Computed values

According to r2SCAN on HSE06 geometries, Mg on Hf's site next to interstitial Cu in monoclinic HfO2 (P21/c) (charge 0, spin 1/2, about C1 symmetry) has a total spin population on the Cu atoms of 0.59 electrons, a total spin population on the Hf atoms of 0.00 electrons, a total spin population on the Mg atoms of 0.00 electrons and a total spin population on the O atoms of 0.41 electrons.